Within r²SCAN, InIr2O6 (space group P21/m) is found to have a mass density of 9.56 g/cm3, a signed distance to the hull of all other phases (positive above) of 88 meV atom⁻¹ and an atomization energy per atom of 4.80 eV atom⁻¹. Within GGA-PBEsol, AcFe2Ge2 (space group I4/mmm) is found to have a ΔHf of -0.43 eV atom⁻¹. Within diffusion Monte Carlo on cohesion (with LDA's fixed nodes, against r2SCAN), tetragonal barium carbide (space group I4/mmm) is found to have a ΔE_coh (DMC − DFT) of -0.05 eV atom⁻¹. Within PBE0, SiCO4 (space group I-4) is found to have a calculated band gap of 9.93 eV. Within r²SCAN, the (010) surface of Ca2RhO5 (space group Pna21) is found to have a surface formation energy of 0.74 J/m². Ru2O5 (space group C2/m) was studied in r2SCAN+rVV10, where its ΔHf equals -0.98 eV atom⁻¹. Within r²SCAN, LiMgMn3Si8B48 (space group Pm) is found to have a largest atomic magnetic moment of 3.88 μ_B, a spontaneous magnetization of 0.29 T, a Fermi-level spin polarization magnitude of 100 % and an energy of the lowest non-ferromagnetic order relative to the ferromagnetic state of 5.9 meV per magnetic atom. Bi2Fe2O5 (space group Pnma) was studied in r2SCAN+U+rVV10, where its ΔHf equals -1.35 eV atom⁻¹. Within r2SCAN+U, CdMn4O5 (space group I-4) is found to have a spin-spiral stabilization energy relative to the most stable collinear configuration of 6.4 meV per magnetic atom, a twist rate of the spin spiral of 199 ° per nm, a spin-spiral period length 2π/q of 18 Å and a canting angle from collinear alignment of the spin spiral's closest spins that rotate relative to each other of 83 deg. LiMgAs (space group F-43m) was studied in HSE, where its magnetization M equals 0.00 μB/atom. Within r²SCAN, Pd4Ru5O12 (space group P2/m) is found to have a ΔHf of -0.86 eV atom⁻¹. Within r2SCAN+U, Cu3O4 (space group P2_1/c) is found to have a ΔHf of -0.62 eV atom⁻¹. Within r²SCAN, SrCdFe2O6 (space group R32) is found to have a largest atomic magnetic moment of 3.33 μ_B, a spontaneous magnetization of 0.00 T, a Fermi-level spin polarization magnitude of 0.00 % and an energy of the lowest non-ferromagnetic order relative to the ferromagnetic state of -13 meV per magnetic atom. NaCaCd2GeBi (space group P2_1/m) was studied in r²SCAN, where its shear modulus of elasticity equals 24 GPa and its modulus of elasticity in tension equals 60 GPa. Within r2SCAN+DMFT at 600 K with a fixed double counting, KCo3Ru4O12 (space group Im-3) (double counting: fixed, kelvin: 600) is found to have a magnetic-ion share of the DMFT DOS at the gap edge where that share is smaller (0 if gapless or if a wide band sets the gap) of 0.00 %. Lu2NiO5 (space group Pnma) was studied in r2SCAN+U, where its ΔHf equals -2.64 eV atom⁻¹. Within r2SCAN+rVV10, Cu2SnO5 (space group P2/c) is found to have a calculated band gap of 0.14 eV. Within r²SCAN, CaFeC2 (space group Amm2) is found to have a volume per atom of 13.1 Å³/atom. Within r2SCANh, KNiO2 (space group C2/m) (remark: the magnetic order is undecided) is found to have a magnetization M of 0.00 μB/atom. B2SO6 (space group C2) was studied in HSE, where its calculated band gap equals 8.56 eV. Mo4Fe3Si5 (space group Amm2) was studied in r²SCAN, where its largest atomic magnetic moment equals 1.55 μ_B, its spontaneous magnetization equals 0.00 T, its Fermi-level spin polarization magnitude equals 0.00 % and its energy of the lowest non-ferromagnetic order relative to the ferromagnetic state equals -11 meV per magnetic atom. Cu4Al9Sb3O22F2 (space group P-1) (no spin) was studied in r2SCAN+rVV10, where its mass density equals 5.21 g/cm3 and its atomization energy per atom equals 5.52 eV atom⁻¹. Within r²SCAN, LiAgFe2S4 (space group Pc) is found to have a volume per atom of 20.4 Å³/atom. Within PBEsol+DMFT at 600 K with J = 0.73 eV and a fixed double counting, paramagnetic, Cr3Ga (space group Pm-3n) (j: 0.73, double counting: fixed, bands: pbesol, kelvin: 600) is found to have a DMFT spectral gap in the paramagnetic state of 0.0 eV, a mass renormalisation factor within DMFT of 2.08, a DMFT-calculated electronic heat capacity coefficient per f.u. of 17.5 mJ/(mol K²), a maximum persistent local moment μ_loc (one Cartesian component, paramagnetic DMFT) of 0.93 μ_B and a highest DMFT-calculated instantaneous local moment along the quantization axis of 2.48 μ_B.